Calculated properties

The reaction O-H* + MoCl5 → O-MoCl4* + HCl at a full inhibitor layer of (dimethylamino)trimethylsilane (bound by SiMe3(NMe2) + H* → SiC3H9* + C2H7N; 2.7 per nm²), less one molecule per cell, on amorphous MoO3, OH coverage 4.1 nm⁻² (native MoOx model) (1.46 nm² cell, gas at 10 Pa) was studied in transition-state theory on rev-vdW-DF2//r2SCAN+rVV10 (remark: not checked against measurements; from a constrained structure, not a true saddle; one patch of a glass that a learned potential made; the products lie above the transition state; with estimated vibrations), where its log10 of the site-normalized net reaction rate in s⁻¹ at 250 °C, with competing channels neglected equals 2.2, its log10 of the site-normalized net reaction rate in s⁻¹ at 400 °C, with competing channels neglected equals 1.7 and its log10 of the site-normalized net reaction rate in s⁻¹ at 550 °C, with competing channels neglected equals 1.4.
MoCl5 adsorbed on OCH3-functionalized α-cristobalite SiO2(101) (4.9 groups nm⁻²) (1.63 nm² cell, gas at 10 Pa) was studied in transition-state theory on rev-vdW-DF2//r2SCAN+rVV10 (remark: not checked against measurements), where its log10 of the fractional coverage of physisorbed or chemisorbed intact molecules in equilibrium with the gas at 250 °C, not counting reactions equals -8.7.
The reaction MoCl5 → MoCl4* + Cl* at a full inhibitor layer of butylphosphonic acid (bound by BuPO3H2 → PC4H10O3* + H*; 2.8 per nm²) on wurtzite CoO(0001) with 5.7 bridging OH per nm² (a model of native cobalt oxide) (1.40 nm² cell) was studied in rev-vdW-DF2//r2SCAN+rVV10 (remark: not checked against measurements; from a constrained structure, not a true saddle; this method nearly closes the oxide's gap), where its transition-state level, with the zero of energy at the separated reactants equals -0.57 eV, its activation barrier from the adsorbed state equals 1.07 eV and its ΔETS = ETS(with inhibitor) − ETS(without inhibitor), best site on each surface equals 3.15 eV.
Within transition-state theory on optB88-vdW//r2SCAN+rVV10, the reaction O-H* + HfCl4 → O-HfCl3* + HCl at a full inhibitor layer of methanethiol (bound by MeSH + OH* → CH3S* + H2O; 3.3 per nm²) on amorphous HfO2 with 6.7×10¹⁴ OH/cm² (1.19 nm² cell, gas at 10 Pa) (remark: not checked against measurements; one patch of a glass that a learned potential made; with estimated vibrations) is found to have an Arrhenius activation energy Ea with the adsorbed state as initial state, T = 250 °C of 0.55 eV, a log10 of the first-order rate constant for reaction of the adsorbed species, in s⁻¹, at 250 °C of 7.8, a log10(k_rev/s⁻¹) at 250 °C of 6.6, an activation energy from the local Arrhenius slope for gaseous product desorption at 250 °C of 0.40 eV, a log10[k_des(product) (s⁻¹)] at 250 °C of 10.4 and a log10 of the reactive sticking coefficient at 250 °C of 0.0.